Computed values

Crystal & System & Functional & Remark & Mean harmonic wavenumber weighted by IR intensity [1/cm] \\
\hline
α-quartz SiO$_{2}$(10$\bar{1}$0) surface with 7.6 vicinal silanols/nm² & band of the O-H stretch of hydrogen-bonded OH bonded to Si (3 modes per cell) at the reacting site before the step O-H* + HfCl4 → O-HfCl3* + HCl, cell area 1.3 nm² & rev-vdW-DF2 & such values missed their lab check in r2SCAN+rVV10 & 3244 \\